First-principles data

* Er2GaS [Cmcm]: r²SCAN shear modulus μ 58 GPa, modulus of elasticity 142 GPa
* FeAs2O6 [P-31m], ion: Li, by: interstitial, directions: 1: a search for hops corrected in HSE06 (with a learned potential, which alone relaxed some or all structures) Em (Li_i, lowest-barrier path, HSE06) 0.872 eV